Crystal  Case  Method  Remark  Result
bare β-Ga2O3 (010) surface  C atom (in C4H12NSi; bonded to 3 H and N; 2.3 Å above the adsorbate-free surface's top heavy atom) of reacted SiMe2(NMe2)2 (split into C4H12NSi (on Ga and O) and C2H6N (on Ga)), adsorption density 0.73 nm⁻²  PBEsol ΔSCF on r2SCAN+rVV10 geometries  not checked against measurements; the surface is metastable, as it has a lower form; other products may be lower  ΔBE(C 1s) relative to C bonded to 3 H and 1 N in Me2Si(NMe2)2(g) 0.25 eV
bare (110) face of InP  C atom (in C6H18N3Sn; bonded to 3 H and N; C-N 1.48 Å; one of 2 alike) of reacted Sn(NMe2)4 (split into C6H18N3Sn (on In) and C2H6N (on P)), adsorption density 0.68 nm⁻²  PBEsol ΔSCF on r2SCAN+rVV10 geometries  not checked against measurements; other products may be lower  C 1s core-level shift (CLS) referenced to C with 3 H and one N as bonded neighbors in the isolated Sn(NMe2)4 molecule -0.69 eV
bare β-Si3N4(0001)  C atom (in C2H5; bonded to 3 H and C; one of 2 alike) of reacted GaEt3 (split into C2H5Ga (on N) and 2 × C2H5 (on Si)), coverage 0.67 per nm²  PBEsol ΔSCF on r2SCAN+rVV10 geometries  not checked against measurements; the surface is metastable, as it has a lower form; other products may be lower  C 1s binding energy shift relative to C bonded to 3 H and C in gas-phase GaEt3 -0.19 eV
uncovered (0001) face of ruthenium  C atom (bonded to 3 H and N; one of 8 alike) of intact adsorbed Ti(NMe2)4, adsorption density 0.99 nm⁻²  PBEsol ΔSCF on r2SCAN+rVV10 geometries  not checked against measurements  core-level C 1s binding-energy shift (relative to C bonded to 3 H and N in gaseous Ti(NMe2)4, a mean over 8 such atoms, after adding the adsorbate-free surface's work function) -0.32 eV
clean Ge(100)-p(2×2) with buckled dimers  C atom (bonded to 3 H and C) of intact adsorbed EtCOOH, adsorption density 0.78 nm⁻²  r2SCAN ΔSCF on r2SCAN+rVV10 geometries  not checked against measurements  ΔE_B(C 1s) vs. CH3CH2COOH(g) (C atom bonded to 3 H atoms and to C) -0.74 eV; initial-state part of the C 1s shift (relative to C bonded to 3 H and C in gaseous EtCOOH) 0.80 eV; final-state (screening) part of the C 1s shift (relative to C bonded to 3 H and C in gaseous EtCOOH) -1.54 eV
hydroxylated m-HfO2(-111) with 2.3 terminal OH, 2.3 bridging OH and 2.3 H2O per nm²  C atom (in C5H5Mg; bonded to H, 2 C and Mg; one of 5 alike) of the adsorbed product of the step O-H* + MgCp2 → O-Mg(C5H5)* + CpH, adsorption density 0.76 nm⁻²  HSE06 ΔSCF on r2SCAN+rVV10 geometries  not checked against measurements; the product may have lower forms  C 1s binding energy shift relative to C bonded to H, 2 C and Mg in gas-phase MgCp2 -1.11 eV
(101)-oriented α-cristobalite SiO2 with a single-silanol surface concentration of 4.9 × 10¹⁴ cm⁻²  C atom (in C6H15HfN2; bonded to 3 H and N; one of 2 alike) of the adsorbed product of the step O-Hf(NEtMe)3* → O-Hf(NEtMe)(NMeCHMe)* + HNEtMe (earlier: Hf(NEtMe)4 binds at O-H and loses NEtMe as HNEtMe), adsorption density 0.61 nm⁻²  HSE06 ΔSCF on r2SCAN+rVV10 geometries  not checked against measurements; the product may have lower forms  C 1s core-level shift (CLS) vs. C bonded to 3 H and N in gas-phase TEMAH, averaged over 4 such atoms -0.29 eV
adsorbate-free wurtzite-type ZnO(10-10)  C atom (in C3H7O; bonded to H, O and 2 C) of the adsorbed product of the step Ti(OiPr)4 → Ti(OiPr)3* + OiPr*, adsorption density 0.75 nm⁻²  PBEsol ΔSCF on r2SCAN+rVV10 geometries  not checked against measurements; the product may have lower forms  core-level C 1s binding-energy shift (relative to C bonded to H, O and 2 C in gaseous Ti(OiPr)4) -0.88 eV
clean h-La2O3(0001) surface  C atom (in C4F3; bonded to 2 C and F) of reacted hexafluorobutadiene (split into 3 × F (on La) and C4F3 (on La and O)), adsorption density 0.83 nm⁻²  PBEsol ΔSCF on r2SCAN+rVV10 geometries  not checked against measurements; other products may be lower; a little less sure, as it converged slowly  C 1s BE shift referenced to C bonded to 2 C and F in gas-phase C4F6 -1.86 eV
hydrogen-passivated Si(100)-2×1 surface with a single H on every dimer atom  C atom (in C4H10O2Sb; bonded to 2 H, O and C; one of 2 alike) of the adsorbed product of the step Si-H* + Sb(OEt)3 → Si-Sb(OEt)2* + EtOH, adsorption density 0.85 nm⁻²  HSE06 ΔSCF on r2SCAN+rVV10 geometries  not checked against measurements; the product may have lower forms; less sure, as electrons probably drifted into a level that the hole pulls down  core-level C 1s binding-energy shift (relative to C bonded to 2 H, O and C in gaseous Sb(OEt)3) -1.28 eV
bare (100) face of TiN  C atom (bonded to H, 2 C and Hf; one of 10 alike) of intact adsorbed HfCp2Cl2, adsorption density 0.86 nm⁻²  RPBE ΔSCF on r2SCAN+rVV10 geometries  not checked against measurements; the hole is probably overscreened in this small cell; a charge-transfer final state, so the main line may lie higher  core-level C 1s binding-energy shift (relative to C bonded to H, 2 C and Hf in gaseous HfCp2Cl2, after adding the adsorbate-free surface's work function) -2.48 eV
(-111)-oriented monoclinic ZrO2 after surface hydroxylation (4.5 × 10¹⁴ OH/cm² in bridging sites)  C atom (bonded to 2 O and C) of intact adsorbed EtCOOH, adsorption density 0.75 nm⁻²  r2SCAN ΔSCF on r2SCAN+rVV10 geometries  not checked against measurements; at best metastable, as a reacted form is lower; a bond of the surface opens; less sure, as electrons probably drifted into a level that the hole pulls down  ΔE_B(C 1s) vs. CH3CH2COOH(g) (C atom bonded to 2 O atoms and to C) -1.38 eV; final-state (screening) part of the C 1s shift (relative to C bonded to 2 O and C in gaseous EtCOOH) -1.69 eV
hydroxylated α-Al2O3(0001), with 15.3 bridging OH per nm²  C atom (in a molecule with no bond to the surface; bonded to 2 H, O and C; one of 3 alike) of intact adsorbed (3-aminopropyl)triethoxysilane, coverage 0.73 per nm²  r2SCAN ΔSCF on r2SCAN+rVV10 geometries  not checked against measurements  core-level C 1s binding-energy shift (relative to C bonded to 2 H, O and C in gaseous APTES) -0.49 eV; initial-state part of the C 1s shift (relative to C bonded to 2 H, O and C in gaseous APTES) 0.35 eV; final-state (screening) part of the C 1s shift (relative to C bonded to 2 H, O and C in gaseous APTES) -0.84 eV
clean p(2×2)-reconstructed Si0.5Ge0.5(100) surface with asymmetric dimers  C atom (in C8H13Pt; bonded to 3 C) of reacted Pt(MeCp)Me3 (split into C8H13Pt (on Ge and Si) and CH3 (on Si)), adsorption density 0.82 nm⁻²  HSE06 ΔSCF on r2SCAN+rVV10 geometries  not checked against measurements; one random arrangement of the alloy; other products may be lower; less sure, as electrons probably drifted into a level that the hole pulls down  core-level C 1s binding-energy shift (relative to C bonded to 3 C and Pt in gaseous Pt(MeCp)Me3) -0.84 eV
Ir(111)-(2×2)-O (θ = 1/4, fcc sites)  C atom (in C2H7NSi; bonded to 3 H and N; one of 2 alike) of reacted SiH3(NMe2) (split into C2H7NSi (on Ir and O), H (on Ir) and OH (with O from the slab, with no bond to the surface)), adsorption density 0.98 nm⁻²  PBEsol ΔSCF on r2SCAN+rVV10 geometries  not checked against measurements; other products may be lower  core-level C 1s binding-energy shift (relative to C bonded to 3 H and N in gaseous SiH3(NMe2), after adding the adsorbate-free surface's work function) -0.95 eV
uncovered (111) face of copper  C atom (bonded to 2 H, C and In) of intact adsorbed (3-dimethylaminopropyl)dimethylindium, adsorption density 1.14 nm⁻²  PBEsol ΔSCF on r2SCAN+rVV10 geometries  not checked against measurements; partly dissociated, with a bond stretched by over 18%; at best metastable, as a reacted form is lower  core-level C 1s binding-energy shift (relative to C bonded to 2 H, C and In in gaseous InMe2(dmp), after adding the adsorbate-free surface's work function) -0.97 eV